First-principles data

Compound  Case  Method  Remark  Result
the aqueous reaction H2O + SiF3(SiH2OH) → SiH3(OH) + SiF3(OH)  undissociated molecules at 1 mol/L in pure water, no explicit solvent  ωB97M-V/SMD//B3LYP-D4  checked against only a few measurements  reaction free energy at 25 °C -129.8 kJ/mol; ΔE_elec of reaction -113.1 kJ/mol
the aqueous reaction HOCl + SiH(OH)2(GeH3) → HCl + SiH(OH)2(OGeH3)  undissociated molecules at 1 mol/L in pure water, no explicit solvent  ωB97M-V/C-PCM//B3LYP-D4  checked against only a few measurements  reaction free energy at 25 °C -390.3 kJ/mol
solution-phase reaction HF + SiF2(OH)(GeH3) → SiF3(OH) + GeH4 (solvent: water)  undissociated molecules at 1 mol/L in pure water, no explicit solvent  r2SCAN-D4/SMD//B3LYP-D4  checked against only a few measurements; the continuum hydrates HF too weakly  reaction free energy at 25 °C -132.4 kJ/mol
solution-phase reaction H2O2 + Si(OH)3(SiH2F) → H2O + Si(OH)3(OSiH2F) (solvent: water)  undissociated molecules at 1 mol/L in pure water, no explicit solvent  LC-ωPBE-D3(BJ)/SMD//B3LYP-D4  checked against only a few measurements  reaction free energy at 25 °C -569.8 kJ/mol
the aqueous reaction H3PO4 + SnF3(OSi(OH)3) → SnF3(OP(O)(OH)2) + Si(OH)4  undissociated molecules at 1 mol/L in pure water, no explicit solvent  ωB97M-V/SMD//B3LYP-D4  checked against only a few measurements  reaction free energy at 25 °C 5.7 kJ/mol; ΔE_elec of reaction 9.1 kJ/mol
aqueous reaction H3PO4 + Sn(OH)3(OSnF(OH)2) → SnF(OH)2(OP(O)(OH)2) + Sn(OH)4  undissociated molecules at 1 mol/L in pure water, no explicit solvent  ωB97M-V/SMD//B3LYP-D4  checked against only a few measurements  reaction free energy at 25 °C -6.0 kJ/mol; ΔE_elec of reaction -0.3 kJ/mol
the aqueous reaction H2O + Sn(OH)3(OSnF2(OH)) → SnF2(OH)2 + Sn(OH)4  undissociated molecules at 1 mol/L in pure water, no explicit solvent  PBE0-D3(BJ)/SMD//B3LYP-D4  checked against only a few measurements  reaction free energy at 25 °C -13.3 kJ/mol
Si(NH2)3(OSiF3) + H3PO4 → Si(OH)(NH2)3 + SiF3(OP(O)(OH)2) in aqueous solution  undissociated molecules at 1 mol/L in pure water, no explicit solvent  DLPNO-CCSD(T)/CBS//B3LYP-D4 plus ωB97M-V/SMD solvation  checked against only a few measurements  reaction free energy at 25 °C 33.1 kJ/mol